When Ti-doped polar orthorhombic Hf0.5Zr0.5O2 (Pca2₁) with Ti on 6.25% of cation sites (epitaxial constraint: polar phase (111), biaxial strain -2%, orientation of lowest energy for this phase, 1 SQS, Hf15Zr15Ti2O64) is calculated with r2SCAN+rVV10, the average QTAIM atomic charge of Ti is 2.36 e, the average QTAIM atomic charge of Hf is 2.72 e, the average QTAIM atomic charge of Zr is 2.69 e and the average QTAIM atomic charge of O is -1.34 e. When Ti-doped polar orthorhombic ZrO2 (Pca2₁) with Ti on 6.25% of cation sites (film orientation (111), +3% biaxial strain, Zr30Ti2O64 simulation cell, one quasi-random structure) is calculated with r2SCAN+rVV10 (remark: the polar phase is strongly distorted), the average QTAIM atomic charge of Ti is 2.36 e, the average QTAIM atomic charge of Zr is 2.69 e and the average QTAIM atomic charge of O is -1.34 e.